Computed values

We ran PBEsol, with HSE06's band energies on tetragonal BaO2 (I4/mmm) (carriers: holes) and found that its mobility of holes along the most favourable axis, computed using full matrix elements is 3 cm²/(V s), its in-plane hole mobility (ab plane of a tetragonal, trigonal or hexagonal crystal) is 1 cm²/(V s), its hole mobility parallel to the c axis of a uniaxial crystal is 3 cm²/(V s), its p-type weighted mobility μp(md*/m0)^(3/2) is 17 cm²/(V s), its hole transport relaxation time τh is 3 fs and its magnitude of the Seebeck coefficient at a hole concentration of 10¹⁸ cm⁻³ in that model is 660 uV/K.

When Al5As3Se3 (Cm) (carriers: both) is calculated with PBEsol, with HSE06's band energies (remark: not converged), the mobility of holes along the most favourable axis, computed using full matrix elements is 23 cm²/(V s).